Computed values

PbVO3 [P4/mmm] by PBEsol+DMFT → largest long-lived d-shell local moment in the paramagnetic state 0.428 Bohr magnetons, highest instantaneous on-site magnetic moment of the d electrons 1.587 Bohr magnetons, quasiparticle mass renormalization 1.650
Ag4Sr2Ba [Immm] by DFT (r2SCAN) → volume per atom 31 Å3/atom